Calculated properties

## HfSiO₄ (#141), Si–N defect pair (SiHf–NO), charge -2, spin 1/2, about C1 symmetry, nucleus: O with 1 Si at 1.60 Å and 1 Hf at 2.01 Å, 2.55 Å from the atom with the most spin
r2SCAN on HSE06 geometries results
¹⁷O NQCC: -3.31 MHz
Voronoi spin population of the atom: 0.026 electrons

## cleavage of the Si-N bond in Si(NHSiH₃)₂F-NHSiH₃ (Si3N4 cluster model) by aqueous HF in the presence of H₃PO₄, 3 further explicit waters, etchant at 1 mol/L, its parts already together, associative path
LC-ωPBE-D3(BJ)/SMD//B3LYP-D4 results
remark: this method missed its lab check; another of the molecules may react from a side branch more easily; rough, as its top isn't a saddle; ωB97M-V's Si-N barriers are far below those from measured etch rates
ΔG‡ at 25 °C (maximum rise in G from the reactants or any prior minimum): 44.1 kJ mol⁻¹
log10(k_Eyring/s⁻¹) per bond at 25 °C with 1 mol/L pre-associated etchant: 5.1

## the gas-phase reaction AuMe3(PF3) → AuMe3 + PF3
a collision-limit estimate on PBE0-D3(BJ) results
remark: not checked against measurements
log10 of an upper bound on the high-pressure rate constant in s⁻¹ at 200 °C: 6.1
log10 of an upper bound on the high-pressure rate constant in s⁻¹ at 300 °C: 8.3
log10 of an upper bound on the high-pressure rate constant in s⁻¹ at 400 °C: 9.9

## antipolar orthorhombic (Pbca) HfO2 with Ti on 6.25% of the cation sites, clamped to the polar phase's (001) plane at 0% biaxial strain, in its own lowest orientation, one quasi-random Hf30Ti2O64 cell
LDA results
remark: not checked against measurements
shortest cell edge in the pseudocubic setting: 4.936 Å
pseudocubic lattice parameter b_pc, with a_pc ≤ b_pc ≤ c_pc: 4.958 Å
longest pseudocubic lattice constant: 5.170 Å

## wurtzite GaN (P63mc), Li on Ga's site next to interstitial Li, in its lowest form at each charge
r²SCAN results
remark: not checked against measurements
lowest principal value of the force dipole tensor at defect charge q = -1, Fermi level at the top of the valence band (positive when it dilates the crystal): 3.3 eV
intermediate principal double-force moment of the defect (elastic dipole, positive = expansive), charge -1, Fermi level at the top of the valence band: 4.1 eV
largest principal value of the elastic dipole tensor in charge state -1 with the Fermi level at the VBM (positive for lattice expansion): 6.4 eV

## β-Si₃N₄(0001) with 6.0 F and 6.0 NH per nm², surface Si atom (bonded to 3 N, and to C of the adsorbate; 1.2 Å below the adsorbate-free surface's top heavy atom) beside reacted AlEt3 (split into C4H10AlF (with F from the slab, on F) and C2H5 (on Si)), coverage 0.67 per nm²
r2SCAN ΔSCF on r2SCAN+rVV10 geometries results
remark: its lab check passed, but had no case like this; other products may be lower
BE(Si 2p3/2) relative to E_vac of the surface prior to adsorption (single-line experimental calibration): 106.40 eV
Si 2p3/2 chemical shift referenced to the substrate's own Si 2p3/2 line: -0.39 eV
Si 2p3/2 XPS shift due to initial-state effects, measured from the substrate's own peak: -0.51 eV
core-hole screening contribution to the Si 2p3/2 BE shift relative to the substrate signal: 0.12 eV

## amorphous mixed oxide of indium, gallium and zinc in the atomic proportions 1:1:2, O atom (bonded to 1 In, 1 Ga and 2 Zn; 2.77 Å from the defect) at an O vacancy holding two H (charge 0; as two H on metals; the missing O was bonded to 1 Ga and 2 Zn; nearest metals Ga at 1.9 Å, Zn at 1.9 Å, Zn at 2.1 Å, Zn at 3.1 Å and Ga at 3.3 Å)
r²SCAN results
remark: such values missed their lab check; a learned potential made the glass
¹⁷O quadrupole coupling C_Q (eQV_zz/h): -2.68 MHz
quadrupolar asymmetry parameter η_Q: 0.39

## non-crystalline Ga-Zn oxide of metal composition Ga:Zn = 1:2, Ga atom (bonded to 4 O at 1.80 to 1.88 Å) (the 3rd highest in coupling of 3 such), defect-free, quenched sample 4
HSE06 on r2SCAN geometries results
remark: such values missed their lab check; a learned potential made the glass
⁷¹Ga quadrupolar coupling constant C_Q: -12.0 MHz

## hydroxylated monoclinic ZrO2(001), with 7.5 bridging OH per nm², N atom (in C12H29N3Ta; bonded to 2 C and Ta, and to Zr of the surface) of the adsorbed product of the step O-H* + Ta(NtBu)(NEt2)3 → O-Ta(NtBu)(NEt2)2* + HNEt2, coverage 0.93 per nm²
r2SCAN+rVV10 results
remark: the product may have lower forms
shortest N–C bond length: 1.47 Å
length of the longest nitrogen–carbon bond: 1.49 Å
r(N-Ta): 2.13 Å
N–Zr bond length to the surface: 2.63 Å
vertical position with respect to the top non-H surface atom prior to adsorption: 1.5 Å

## aqueous cleavage of the Si-Si bond of SiH2(NH2)-SiH3 (a cluster model of silicon-rich nitride) by F⁻, 3 further explicit waters, etchant at 1 mol/L, associative path
LC-ωPBE-D3(BJ)/SMD//B3LYP-D4 results
remark: this method missed its lab check
ΔG‡ at 25 °C (maximum rise in G from the reactants or any prior minimum): 74.3 kJ mol⁻¹
per-bond log10 TST rate (rate in s⁻¹) for 1 M etchant at T = 25 °C: -0.2

## MoCl₄* dissociation into MoCl₃* and Cl* on the Si-terminated (112) surface of tetragonal MoSi₂ with 5.6 preadsorbed I atoms per nm², 1.24 nm² cell
RPBE//rev-vdW-DF2 results
remark: the surface itself rearranges; the layer rearranges into a higher form than its reference, and a lower one may exist; the barrier may be too high, as the path starts above the reactants' lowest state; the saddle has no imaginary mode on a rigid slab; the search may have missed a lower arrangement of the layer; the reactant is unbound in this method, so this means little
activation energy from the adsorbed reactant: 0.91 eV

## Co-Al compound CoAl (#221), under a constant hydrostatic tension of 2 GPa, in tension along [111], other stresses relaxed, stress and strain counted from the hydrostatic state
r²SCAN results
remark: run without spin, though a magnetic state lies lower at the highest stress
ΔV/V_0 at 1% tensile strain: 0.7 %
ΔV/V_0 at 2.5% tensile strain: 1.6 %
ΔV/V_0 at 5% tensile strain: 3.2 %
ΔV/V_0 at 7.5% tensile strain: 4.8 %
ΔV/V_0 at 10% tensile strain: 6.2 %
ΔV/V_0 at 12.5% tensile strain: 7.7 %

## SnO₂(110) (rutile), hydroxylated, with 4.7 terminal OH/nm² and 4.7 bridging OH/nm², surface O atom (bonded to H and Sn, and to Ga of the adsorbate; donating an H bond to O; 0.1 Å above the adsorbate-free surface's top heavy atom) beside the adsorbed product of the step O-H* + GaEt3 → O-GaEt2* + C2H6, coverage 0.78 per nm²
PBEsol ΔSCF on r2SCAN+rVV10 geometries results
remark: its lab check passed, but had no case like this; the product may have lower forms
BE(O 1s) relative to E_vac of the surface prior to adsorption (single-line experimental calibration): 537.06 eV
O 1s chemical shift referenced to the substrate's own O 1s line: 1.12 eV

## bare (110)-oriented molybdenum surface, ordered monolayer of the sulfonic acid C6H6O3S (R-SO3H → RSO3* + ½ H2, R = phenyl)
BEEF-vdW on rev-vdW-DF2 geometries results
remark: this kind of calculation missed its lab check
coverage Γ of lowest E per molecule (tested at 3.58, 4.09 and 4.77): 4.09 molecules/nm²

## Ga vacancy near the pseudomorphic Al₀.₂₅Ga₀.₇₅N/GaN(0001) interface, 3.6 Å into the GaN from interface 1, the Ga face, (0001), of GaN against Al0.25Ga0.75N, at a site bonded to 4 N
HSE06 results
remark: one site in one model; a broken-symmetry spin state; this method missed its lab check
spacing of the (q/q−1) and (q+1/q) charge transition levels, U_eff = ε(q/q−1) − ε(q+1/q), at q = 0: 0.67 eV

## ordered Hf₀.₅Zr₀.₅O₂ (#7), O–W defect pair (Oᵢ–W_{Hf}), polar orthorhombic phase, Hf and Zr in alternate (001) planes, charge -2, spin 1, about C1 symmetry, nucleus: Hf with 7 O at 2.05 to 2.24 Å, 3.5 Å from the atom with the most spin
PBEsol on HSE06 geometries results
Voronoi spin population of the atom: 0.008 electrons

## non-crystalline In-Zn oxide of metal composition In:Zn = 1:2, Zn atom (bonded to 4 O at 1.95 to 2.02 Å) (the higher in coupling of 2 such), defect-free, quenched sample 7
r²SCAN results
remark: such values missed their lab check; a learned potential made the glass
⁶⁷Zn quadrupole coupling constant (C_Q): 9.5 MHz
quadrupolar asymmetry parameter η_Q: 0.67

## MgZn7Se8 (F-43m), Nb on Zn's site, an ordered alloy, on the 4b site with 4 Se neighbours at a mean 2.47 Å
HSE06 results
remark: a charge may not be stable
maximum stable charge state, q_max: 3 e

## CH₃NC on nickel-terminated δ-Ni₂Si(100) (axes b < a < c) with a pre-existing silicon coverage of 15.3 atoms per nm², 1.05 nm² cell
rev-vdW-DF2 results
sum of net atomic Bader charges over the adsorbate: -1.80 e
adsorption-induced work function change: -0.44 eV
harmonic ν_max of the adsorbate: 3039 cm-1

## non-crystalline In-Zn oxide of metal composition In:Zn = 2:1, O atom (bonded to 3 In and 1 Zn; 2.87 Å from the defect) at an O vacancy holding one H (charge +1; as H on metal; the missing O was bonded to 3 In and 1 Zn; nearest metals In at 2.3 Å, In at 2.4 Å, In at 2.4 Å, Zn at 2.7 Å and In at 2.9 Å)
LAK on r2SCAN geometries results
remark: such values missed their lab check; a learned potential made the glass; the structure isn't a minimum in HSE06; includes a lasting rearrangement of the glass
¹⁷O quadrupole coupling C_Q (eQV_zz/h): -3.00 MHz

## zinc-blende GaP (F-43m), Se on P's site, in its lowest form at each charge
HSE06 results
remark: not checked against measurements
defect relaxation volume in charge state +1 at E_F = E_VBM: 7.6 Å³
defect relaxation volume in charge state +1 at E_F = E_CBM: 4.4 Å³
strain derivative of the defect formation energy, dE_f/dε, for biaxial tension in the (001) plane, q = +1, E_F at the VBM: -47 meV/%
∂E_form/∂ε for [110] uniaxial loading with free lateral relaxation, tensile strain positive, charge +1, Fermi energy at the VBM: -23 meV/%

## amorphous mixed oxide of indium, gallium and zinc in the atomic proportions 2:1:3, In atom (bonded to 5 O and 1 H; to 5 O without the defect; 1.88 Å from the defect) at interstitial H (charge -1; as H on metal; nearest metals Zn at 1.9 Å, In at 1.9 Å, Zn at 2.1 Å, Zn at 2.2 Å and In at 3.4 Å)
r²SCAN results
remark: such values missed their lab check, which had only other elements; a learned potential made the glass; usually not the lowest form at this charge; includes a lasting rearrangement of the glass
C_Q(¹¹⁵In): 234 MHz
quadrupolar asymmetry parameter η_Q: 0.66

## silylation channel of the gas-phase TaI₅ + SiHCl₃ reaction leading to Ta(SiCl₃)I₄ + HI
transition-state theory with Eckart tunneling on r2SCAN-D4//ωB97X-D3(BJ) results
remark: not checked against measurements
log10(k_∞/cm³ molecule⁻¹ s⁻¹) at 100 °C: -32.2
log10(k_∞/cm³ molecule⁻¹ s⁻¹) at 200 °C: -28.8
log10(k_∞/cm³ molecule⁻¹ s⁻¹) at 300 °C: -26.5
log10(k_∞/cm³ molecule⁻¹ s⁻¹) at 400 °C: -24.9

## (100) surface of body-centred tetragonal (P42/mnm) AlN, with water at a chemical potential of -1.5 eV from a free molecule's energy at 0 K, lowest termination found
r2SCAN+rVV10 results
remark: not checked against measurements
adsorbed water coverage: 9.2 H2O per nm²

## Si(111) with a full layer of F, one on each top Si atom, etch step (*Si)SiF3 + Cl(g) → *Si• + SiClF3(g) (Cl• breaking the last Si-Si back bond; once the site has reacted with 2 F2), 1.15 nm² cell
HSE06-D3(BJ)//r2SCAN+rVV10 with a CCSD(T) cluster correction results
remark: not checked against measurements; an adsorbed atom starts beneath the surface; without the halogen atom's spin-orbit coupling
E_ads before reaction (negative = bound): -0.06 eV
reaction energy from the separated reactants to the separated products: -2.83 eV

## VSi2 (P6222), interstitial P, under 1 bar of P2, if no compound forms
RPBE on rescaled r2SCAN geometries results
remark: not checked against measurements
log10 of the phosphorus solubility (atoms per host atom) at 100 °C: -49.5
log10 of the phosphorus solubility (atoms per host atom) at 400 °C: -29.9
log10 of the phosphorus solubility (atoms per host atom) at 800 °C: -20.8

## the reaction SiCl4* → SiCl3* + Cl* on Si-terminated MnP-type RhSi(011) (axes b < a < c) precovered with 3.8 PF3 per nm², 1.58 nm² cell
rev-vdW-DF2 results
Cl-Si bond length in the transition state (breaking bond): 2.24 Å
modulus of the imaginary harmonic frequency of the transition structure on a rigid slab: 111 cm-1
transition-state net Bader charge of the adsorbate: -0.26 e
E_ZPE(TS) − E_ZPE(IS): -0.02 eV

## SiO₂ film on a relaxed Si₀.₅Ge₀.₅(001) substrate, Ge dangling bond (backed by two Si and one Ge) (charge -1; 0.7 Å into the Si0.5Ge0.5 from the interface; nearest its centre are Ge at 0.0 Å, Si at 2.5 Å and Si at 2.5 Å) in a stack
PBEsol on HSE06 geometries results
remark: atoms' shifts narrowly missed their lab check; one small model of the interface; the alloy is an ordered stand-in
initial-state shift in the 2p binding energy of one silicon atom caused by the defect centered 3.9 Å away: -0.41 eV
initial-state shift in the 1s binding energy of one oxygen atom caused by the defect centered 4.0 Å away: -0.30 eV
initial-state shift in the 2p binding energy of one silicon atom caused by the defect centered 4.0 Å away: -0.29 eV
initial-state shift in the 2p binding energy of one silicon atom caused by the defect centered 4.2 Å away: -0.24 eV
initial-state shift in the 2p binding energy of one germanium atom caused by the defect centered 4.2 Å away: -0.27 eV

## Au(100) + 3.0 F/nm² (adsorbed on the bare surface), removal of one surface atom as Au(g), 1.34 nm² cell
RPBE//r2SCAN+rVV10 results
remark: not checked against measurements; an upper bound
lowest removal energy found among the sites, with any ligands supplied by the surface: 2.74 eV

## reaction Pt(CH3)2(cod)* + H* → Pt(CH3)(cod)* + CH4* on Pt(111), cod: 1,5-cyclooctadiene
rev-vdW-DF2 results
remark: this method missed its lab check
activation barrier from reactants adsorbed at infinite separation: 0.82 eV

## amorphous InGaZnO₄ slab bearing 6.9 OH per square nanometer of surface, band of the bend of OH bonded to two Zn (mixed with the bend of OH bonded to Ga; the higher in wavenumber of 2 such; one mode per cell) at the reacting site after the step O-HfCl3* + H2O → O-HfCl2(OH)* + HCl (earlier: HfCl4 binds at O-H and loses Cl as HCl), 1.2 nm² cell
PBEsol results
remark: such values missed their lab check in r2SCAN+rVV10; one small patch, and a learned potential made the glass; other bonds also changed, which the equation doesn't show; the product may have lower forms
ω_harm: 923 cm-1

## vapor-phase conversion of Mo(CH₃)₂F₄ and Al(CH₃)₃ into Mo(CH₃)₃F₃ and Al(CH₃)₂F by exchange of ligands
ωB97X-D3(BJ) results
298 K reaction entropy at 1 bar: 2.7 J/(mol K)
reaction zero-point energy change ΔE_ZPE: 5.7 kJ mol⁻¹